Computed values

crystal & case & theory & remark & mean optical permittivity \\
\hline
tetragonal P42/nmc ZrO$_{2}$ co-doped with Al on 3.12% of cation sites and F on 1.56% of anion sites & zero pressure, one Zr$_{31}$AlO$_{63}$F SQS & HSE & not checked against measurements & 4.66 \\
ZrO$_{2}$ in the polar orthorhombic Pca2_1 structure with La replacing 3.12% and Y replacing 3.12% of the cations, charge-balanced by vacancies on 1.56% of the O sites & zero pressure, one Zr$_{30}$LaYO$_{63}$ SQS & HSE & not checked against measurements & 4.63 \\
tetragonal (P42/nmc) Hf0.5Zr0.5O2 with Al on 12.5% of the cation sites, Ce on 6.25% of the cation sites and compensating vacancies on 3.12% of the O sites & stress-free, one quasi-random Hf13Zr13Al4Ce2O62 cell & HSE & not checked against measurements; the tetragonal cell is distorted, and is tetragonal only on average & 4.39 \\
polar orthorhombic (Pca21) Hf$_{0.5}$Zr$_{0.5}$O$_{2}$ with La on 6.25% of the cation sites and Ta on 6.25% of the cation sites & zero pressure, one Hf$_{14}$Zr$_{14}$La$_{2}$Ta$_{2}$O$_{64}$ SQS & HSE & not checked against measurements & 4.58 \\
ZrO$_{2}$:Y,Ta (12.5 and 12.5 cat%, respectively) in the monoclinic P21/c phase & zero pressure, one Zr$_{24}$Y$_{4}$Ta$_{4}$O$_{64}$ SQS & DFT-LDA & not checked against measurements & 5.29 \\
strontium-doped monoclinic HfO$_{2}$ (P21/c) with a dopant cation fraction of 6.25%, compensating oxygen vacancies at a site fraction of 3.12% and the dopants filling neighboring cation planes one by one along the polar phase's c direction & σ = 0, Hf$_{30}$Sr$_{2}$O$_{62}$ supercell & DFT-LDA & not checked against measurements & 4.87 \\
polar orthorhombic (Pca21) HfO$_{2}$ with Sc on 6.25% of the cation sites and W on 3.12% of the cation sites & zero pressure, one Hf$_{29}$Sc$_{2}$WO$_{64}$ SQS & r²SCAN & not checked against measurements & 4.78 \\
tetragonal (P42/nmc) ZrO2 with La on 6.25% of the cation sites and Ta on 6.25% of the cation sites & clamped to the polar phase's (001) plane at -2% biaxial strain, in its own lowest orientation, one quasi-random Zr28La2Ta2O64 cell & r2SCAN+rVV10 & not checked against measurements & 5.09 \\
Hf$_{0.5}$Zr$_{0.5}$O$_{2}$:In,Ta (12.5 and 12.5 cat%, respectively) in the monoclinic P21/c phase & zero pressure, one Hf$_{12}$Zr$_{12}$In$_{4}$Ta$_{4}$O$_{64}$ SQS & r2SCAN+rVV10 & not checked against measurements & 4.80 \\
cerium-doped tetragonal ZrO$_{2}$ (P42/nmc) at 12.5% cation substitution, dopants stacked in consecutive adjacent cation planes normal to the polar structure's b axis & σ = 0, Zr$_{28}$Ce$_{4}$O$_{64}$ supercell & r2SCAN+rVV10 & not checked against measurements & 5.35 \\
monoclinic (P21/c) HfO$_{2}$ with Y on 6.25% of cation sites and F on 3.12% of anion sites & zero pressure, one Hf$_{30}$Y$_{2}$O$_{62}$F$_{2}$ SQS & r²SCAN & not checked against measurements & 4.45 \\
monoclinic (P21/c) ZrO2 with Si on 6.25% of the cation sites and Ce on 6.25% of the cation sites & stress-free, one quasi-random Zr28Si2Ce2O64 cell & GGA-PBEsol & not checked against measurements; the monoclinic phase is strongly distorted & 5.29 \\
Ca-doped monoclinic Hf$_{0.5}$Zr$_{0.5}$O$_{2}$ (P21/c) with Ca on 9.38% of cation sites and charge-compensating vacancies on 4.69% of O sites & zero pressure, one Zr$_{15}$Hf$_{14}$Ca$_{3}$O$_{61}$ SQS & r²SCAN & not checked against measurements & 4.50 \\
polar orthorhombic (Pca21) ZrO$_{2}$ with Ge on 3.12% of the cation sites and Ti on 3.12% of the cation sites & zero pressure, one Zr$_{30}$GeTiO$_{64}$ SQS & DFT-LDA & not checked against measurements & 5.54 \\
germanium-doped tetragonal ZrO$_{2}$ (P42/nmc) at 12.5% cation substitution, dopants stacked in consecutive adjacent cation planes normal to the polar structure's b axis & σ = 0, Zr$_{28}$Ge$_{4}$O$_{64}$ supercell & GGA-PBEsol & not checked against measurements & 5.48 \\
Hf$_{0.5}$Zr$_{0.5}$O$_{2}$ in the polar orthorhombic Pca2_1 structure with Al replacing 12.5% and Si replacing 6.25% of the cations, charge-balanced by vacancies on 3.12% of the O sites & zero pressure, one Hf$_{13}$Zr$_{13}$Al$_{4}$Si$_{2}$O$_{62}$ SQS & r²SCAN & not checked against measurements; the polar phase is strongly distorted & 4.54 \\
monoclinic (P21/c) ZrO2 with Li on 6.25% of the cation sites and compensating vacancies on 4.69% of the O sites & stress-free, one quasi-random Zr30Li2O61 cell & r2SCAN+rVV10 & not checked against measurements & 4.68 \\
ZrO$_{2}$:Gd,Ta (6.25 and 6.25 cat%, respectively) in the monoclinic P21/c phase & zero pressure, one Zr$_{28}$Gd$_{2}$Ta$_{2}$O$_{64}$ SQS & DFT-LDA & not checked against measurements & 5.31 \\
ZrO$_{2}$:(Nb,N) in the polar Pca2₁ phase, 3.12% cation-site Nb and 1.56% anion-site N & zero pressure, one Zr$_{31}$NbO$_{63}$N SQS & HSE & not checked against measurements & 4.77 \\
monoclinic ZrO$_{2}$ (P21/c), 6.25% Ge on cation sites, with adjacent dopant planes stacked along the polar phase's c axis & σ = 0, Zr$_{30}$Ge$_{2}$O$_{64}$ supercell & r²SCAN & not checked against measurements & 4.81 \\
Hf$_{0.5}$Zr$_{0.5}$O$_{2}$ in the polar orthorhombic Pca2_1 structure with Y replacing 3.12% and Ga replacing 3.12% of the cations, charge-balanced by vacancies on 1.56% of the O sites & zero pressure, one Hf$_{15}$Zr$_{15}$YGaO$_{63}$ SQS & r²SCAN & not checked against measurements & 4.81 \\
ZrO$_{2}$:La,Ce (P21/c monoclinic), La on 6.25% and Ce on 3.12% of cation sites, compensating vacancies on 1.56% of O sites & zero pressure, one Zr$_{29}$La$_{2}$CeO$_{63}$ SQS & GGA-PBEsol & not checked against measurements & 5.37 \\
tetragonal (P42/nmc) Hf0.5Zr0.5O2 with Ta on 6.25% of the cation sites and N on 3.12% of the anion sites & stress-free, one quasi-random Hf15Zr15Ta2O62N2 cell & HSE & not checked against measurements; the tetragonal cell is distorted, and is tetragonal only on average; the cell is held, and may deform if free & 4.67 \\
HfO$_{2}$:(La,F) in the polar Pca2₁ phase, 6.25% cation-site La and 3.12% anion-site F & zero pressure, one Hf$_{30}$La$_{2}$O$_{62}$F$_{2}$ SQS & DFT-LDA & not checked against measurements & 5.07 \\
Lu-doped tetragonal (P42/nmc) Hf$_{0.5}$Zr$_{0.5}$O$_{2}$ with Lu on 18.8% of cation sites and compensating vacancies on 4.69% of O sites & zero pressure, one Hf$_{13}$Zr$_{13}$Lu$_{6}$O$_{61}$ SQS & DFT-LDA & not checked against measurements; nearer to cubic than to tetragonal & 5.18 \\
ZrO$_{2}$:Sr,Ta (3.12 and 6.25 cat%, respectively) in the monoclinic P21/c phase & zero pressure, one Zr$_{29}$Ta$_{2}$SrO$_{64}$ SQS & r²SCAN & not checked against measurements & 4.87 \\
Al/Ta co-doped tetragonal Hf$_{0.5}$Zr$_{0.5}$O$_{2}$ (P42/nmc) with 6.25% Al and 6.25% Ta on the cation sites & zero pressure, one Hf$_{14}$Zr$_{14}$Al$_{2}$Ta$_{2}$O$_{64}$ SQS & DFT-LDA & not checked against measurements; the tetragonal cell is distorted, and is tetragonal only on average & 5.30 \\
polar orthorhombic (Pca21) HfO$_{2}$ with La on 6.25% of the cation sites and Ta on 6.25% of the cation sites & zero pressure, one Hf$_{28}$La$_{2}$Ta$_{2}$O$_{64}$ SQS & DFT-LDA & not checked against measurements & 5.23 \\
tetragonal (P42/nmc) ZrO2 with Ba on 6.25% of the cation sites and W on 6.25% of the cation sites & stress-free, one quasi-random Zr28Ba2W2O64 cell & r2SCAN+rVV10 & not checked against measurements; the tetragonal cell is distorted, and is tetragonal only on average & 5.08 \\
polar orthorhombic (Pca21) ZrO$_{2}$ with Mg on 3.12% of the cation sites and W on 3.12% of the cation sites & zero pressure, one Zr$_{30}$MgWO$_{64}$ SQS & GGA-PBEsol & not checked against measurements & 5.55 \\
tetragonal (P42/nmc) Hf0.5Zr0.5O2 with La on 6.25% of the cation sites and compensating vacancies on 1.56% of the O sites & stress-free, one quasi-random Hf15Zr15La2O63 cell & r2SCAN+rVV10 & not checked against measurements; the tetragonal cell is distorted, and is tetragonal only on average; the atoms moved further after the cell was relaxed, which leaves some stress & 4.88 \\
HfO$_{2}$ (polar orthorhombic Pca2₁) doped with Dy on 18.8% of the cation sublattice and charge-balanced by vacancies on 4.69% of O sites & zero pressure, one Hf$_{26}$Dy$_{6}$O$_{61}$ SQS & HSE & not checked against measurements; the polar phase is strongly distorted & 4.27 \\